Simulation summary

Task: estimate the optB88-vdW//rev-vdW-DF2 result for the decomposition of surface-bound Si2H6 to surface-bound SiH3SiH2 and H on Mo(110) with 10.7 coadsorbed Si atoms per nm² (1.12 nm² cell) (remark: not checked against measurements).
Answer: ΔE_rxn (species adsorbed separately) -1.04 eV

Q: What does r2SCAN on r2SCAN+rVV10 geometries give for the reaction Si-N + NH3 → Si-NH2 + H-N of one molecule with one Si-N bond in Si52N56H16 model of Si-rich a-SiN:H with 13% hydrogen content (mean over 3 typical bonds) (remark: barely checked against measurements; the glass is a bond-switching model; probably about 0.2 eV too low, to judge by coupled cluster on molecules; many such bonds gave no path; at some sites the attacked bond doesn't fully break; at some sites a higher saddle may lie on the way; at some sites it includes the molecule's move from another atom, where it may react more easily)?
A: The activation energy E_a from the lowest-energy pre-reaction state at the bond is 2.71 eV.

Task: estimate the PBEsol + Landauer transport result for the fcc Cu(111) / D022 Al3Nb(112) junction (listed from the bottom up, matched at 15:3 surface cells, strained by up to 2.1%, each crystal's close-packed rows turned from the last one's by 11°) (remark: the same calculation in r2SCAN missed its lab check on sharp joins of pure metals; an idealized interface; sensitive to the cell, as the crystal has few channels).
Answer: RA 6.46 fΩ m², mean electron reflection probability for incidence from the lower Cu 92.2 %, mean backscattering probability for electrons from the upper Al3Nb 20.1 % and Landauer G/A 0.08687 ×10¹⁵ S/m²

Task: estimate the r2SCAN result for a free-standing (0001) nanofilm (thickness 2.99 nm) of elemental ruthenium (Ru) (P63/mmc) (14 atomic layers, with 7.9 O atoms/nm² adsorbed in an ordered layer on the top face, 300 K, current along [1-100]) (remark: not checked against measurements; a slightly lower magnetic state may exist).
Answer: width-normalized ballistic conductance at ΔE_F = -0.2 eV 51.0 G₀/nm, width-normalized ballistic conductance at ΔE_F = -0.1 eV 50.3 G₀/nm, width-normalized ballistic conductance at ΔE_F = +0.1 eV 51.9 G₀/nm and width-normalized ballistic conductance at ΔE_F = +0.2 eV 52.5 G₀/nm

Task: estimate the B2GP-PLYP-D3(BJ)//ωB97X-D3(BJ) result for the gas-phase dissociation BCl3(NMe3) → BCl3 + NMe3 (remark: not checked against measurements).
Answer: bond dissociation energy (BDE) at 0 K 1.34 eV

Q: What does r2SCAN+rVV10 give for the band of the symmetric Hf-Cl stretch of Cl bonded to Hf (mixed with the motion of the slab's own bonds; one mode per cell) at the reacting site after the step O-H* + HfCl4 → O-HfCl3* + HCl on hydroxylated MgO(111), with 13.1 bridging OH per nm² (0.9 nm² cell) (remark: the product may have lower forms; less sure, as it couples to atoms that were held)?
A: The proportion of the band due to the named motion is 45 %.

Q: What does PBE0-D3(BJ)//ωB97X-D3(BJ) give for gaseous RuO2Br (name: bromodioxoruthenium) (remark: not checked against measurements)?
A: The vertical IE is 10.19 eV, the vertical electron affinity (VEA) is 3.03 eV, the adiabatic electron affinity is 3.27 eV and the vertical photodetachment energy of the anion is 3.41 eV.

Task: estimate the ωB97X-D3(BJ) result for gaseous GeF4(OMe2)⁻ (doublet, in loosely held pieces, anion of: (dimethyl ether)tetrafluorogermanium).
Answer: Hirshfeld partial charge on germanium 0.36 e, minimum Hirshfeld charge on a single F atom -0.35 e, most positive fluorine Hirshfeld atomic charge -0.29 e, Hirshfeld spin density on Ge 0.62, least positive Hirshfeld spin population of any fluorine atom 0.04 and highest fluorine atomic spin population (Hirshfeld) 0.15

Q: What does transition-state theory on PBE0-D3(BJ) on r2SCAN+rVV10 geometries give for one Ne atom in a-SiN:H ([H] = 20 at.%, cell composition Si44N62H26) (remark: not checked against measurements; the glass is a bond-switching model; uncertain by an order of magnitude or more; a real film may be far more permeable; in some cells the barrier is only a lower bound for its path, or the top is approximate, as no saddle converged)?
A: The lg P at 25 °C (permeability P in mol/(m·s·Pa), dilute permeant, median over 5 cells) is -35.4, the lg P at 200 °C (permeability P in mol/(m·s·Pa), dilute permeant, median over 5 cells) is -27.5 and the lg P at 400 °C (permeability P in mol/(m·s·Pa), dilute permeant, median over 5 cells) is -23.5.

Task: estimate the r2SCAN-D4/SMD//B3LYP-D4 with 12 explicit outer waters result for the reaction [Zn(H2O)6]²⁺ + CN⁻ ⇌ [Zn(CN)(H2O)5]⁺ + H2O in aqueous solution (ligand, in any protonation state: cyanide) (remark: the same calculation in ωB97M-V/SMD missed its lab check; the method's mean absolute error on like measurements is 1.9 log units).
Answer: log10 of the association constant at 25 °C 7.4

Task: estimate the scalar-relativistic r2SCAN result for a free pair of neutral phosphorus and tellurium atoms (lowest electronic state found, spin-unrestricted) (remark: spin-contaminated, so the true ground state's may differ).
Answer: net unpaired electron count at an internuclear distance of 0.4 Å 1

Task: estimate the transition-state theory on ωB97M-V//r2SCAN+rVV10 result for the reaction O-H* + AlMe2(OiPr) → O-AlMe(OiPr)* + CH4 (AlMe2(OiPr) = isopropoxodimethylaluminium) at a full inhibitor layer of (dimethylamino)trimethylsilane (bound by SiMe3(NMe2) + H* → SiC3H9* + C2H7N; 2.8 per nm²) on a-SiO2 with an OH site density of 4.1 sites/nm² (1.45 nm² cell, gas at 10 Pa) (remark: not checked against measurements; one patch of a glass that a learned potential made; the slab has a lower form; with estimated vibrations).
Answer: log k (base 10, k in s⁻¹) for the surface reaction from the adsorbed state at 250 °C 1.4

Task: estimate the LC-ωPBE-D3(BJ)/SMD//B3LYP-D4 result for the aqueous cleavage of the Si-Cl bond of Si(OSiH3)3-Cl (a cluster model of SiO2 with leftover Cl) by water (helped by HF) (3 further explicit waters, etchant at 1 mol/L, associative path) (remark: this method missed its lab check; the change with temperature is unreliable).
Answer: common logarithm of the transition-state theory (TST) rate per bond per second in 1 molar etchant at 80 °C 2.1

Task: estimate the HSE06 on r2SCAN geometries result for an O atom (bonded to 1 In and 2 Ga; 3.54 Å from the defect) at interstitial H (charge +1; as a hydroxyl; nearest metals In at 2.4 Å, Ga at 2.7 Å, In at 2.7 Å, In at 2.8 Å and In at 2.9 Å) in indium gallium oxide (amorphous, 3 In per 1 Ga) (remark: such values missed their lab check; a learned potential made the glass).
Answer: ¹⁷O quadrupolar coupling constant C_Q 6.29 MHz

Q: What does ωB97M-V//ωB97X-D3(BJ) give for electron-induced heterolytic cleavage of gas-phase PdI into the Pd cation and the I anion (remark: not checked against measurements)?
A: The thermochemical threshold at 0 K is 7.24 eV.

Task: estimate the PBEsol result for a single Ir adatom on 4H-SiC(0001), with one H on each top Si atom (including any reaction with the surface) (remark: the same calculation in r2SCAN+rVV10 missed its lab check; it reacts with the surface, and a lower structure may well be missing).
Answer: −E_ads, relative to the free atom (positive for stable adsorption) 5.92 eV